Calculated properties

According to PET-OMat-S (machine-learned potential), MoTaC2 (P4/mmm, no. 123) (on the lattice of TaNbC2) has a shear modulus (Hill average) of 147.4 GPa, a Young's modulus (Hill average) of 371.7 GPa, an elastic constant C11 of 461.6 GPa, an elastic constant C12 of 188.3 GPa, an elastic constant C13 of 134.1 GPa and an elastic constant C33 of 497.0 GPa. According to Tersoff (force field), diamond-cubic Ge (Fd-3m) (at 8 GPa) has a shear modulus (Hill average) of 63.16 GPa, a Young's modulus (Hill average) of 158.8 GPa, an elastic constant C11 of 175.0 GPa, an elastic constant C12 of 75.85 GPa and an elastic constant C44 of 74.26 GPa. When Ge (Fd-3m) at ambient pressure is measured, the shear modulus is 54.8 GPa, the C12 is 48.3 GPa (single crystal, 298 K, adiabatic) and the C44 is 66.7 GPa (300 K). When Ge (diamond, Fd-3m) at ambient pressure is measured, the Young's modulus is 137.1 GPa (single crystal, in the (111) plane) and the C11 is 129 GPa. At the PET-OMAD-S (machine-learned potential) level, CdC2Se2 (Pc, no. 7) shows a shear modulus (Hill average) of 29.04 GPa and a Young's modulus (Hill average) of 75.49 GPa. According to PET-OMAD-S (machine-learned potential), Li3SbO4 (Pmn2_1, no. 31) has a shear modulus (Hill average) of 30.79 GPa, a Young's modulus (Hill average) of 78.81 GPa, a Poisson's ratio (Hill average) of 0.280, a longitudinal speed of sound in a polycrystal of 5.176 km/s, a transverse speed of sound in a polycrystal of 2.863 km/s and an elastic Debye temperature of 421.8 K.